1. HfNbCSi (P4/mmm): DFT-PBE formation energy -0.11 eV atom⁻¹
2. VTiNbN$_3$ (I4mm): DFT-PBEsol formation energy -1.40 eV atom⁻¹
3. HfMoSi$_4$ (P4/mmm): DFT-r2SCAN formation energy -0.38 eV atom⁻¹
4. HfZrSi$_2$O$_8$ (I$\bar{4}$m2): DFT-PBE formation energy -3.16 eV atom⁻¹
5. AsAlNP (Pmm2): DFT-PBEsol formation energy -0.14 eV atom⁻¹
6. InAuPdSn (P3m1): SevenNet-l3i5 (machine-learned potential) formation energy -0.37 eV atom⁻¹
7. Mg$_6$Bi$_3$Sb (Cm): LAK (remark: doubtful: it includes the strain energy of another functional's geometry) formation energy -0.15 eV atom⁻¹
8. HfMoN$_2$ (P$\bar{6}$m2): DFT-r2SCAN formation energy -1.03 eV atom⁻¹
9. cubic trivanadium silicide: DFT-PBE (remark: doubtful: it includes the strain energy of another functional's geometry) formation energy -0.46 eV atom⁻¹ [experimental value: formation enthalpy -154.9 kJ/mol (cubic)]
10. GaInBP3 (P3m1): PET-OMAD-S (machine-learned potential) formation energy -0.03 eV atom⁻¹
11. Ru$_4$TiAl$_3$ (Im$\bar{3}$m): MACE-MPA-0 (machine-learned potential) formation energy -0.71 eV atom⁻¹
12. LaAgSb$_2$ (P4/nmm): PET-OMAD-S (machine-learned potential) formation energy -0.74 eV atom⁻¹